Simulation summary

phonons at Γ and the response to a field (r²SCAN+rVV10) gives TaI₂Br₂ (Immm, no. 71) an ε_static as supplied to AMSET of 7.6 and an effective energy of the polar optical phonons of 18 meV. phonons at Γ and the response to a field (r²SCAN) gives Li₂SiSe₃ (Cmc2₁, no. 36) an ε_static as supplied to AMSET of 7.1 and an effective energy of the polar optical phonons of 47 meV. phonons at Γ and the response to a field (r²SCAN+rVV10) gives HgZn₃Te₄ (Pmn2₁, no. 31) an ε_static as supplied to AMSET of 11.9 and an effective energy of the polar optical phonons of 18 meV. phonons at Γ and the response to a field (r²SCAN+rVV10) predicts that MgZn₃S₄ (P-43m, no. 215) has an ε_static as supplied to AMSET of 7.9 and an effective energy of the polar optical phonons of 45 meV.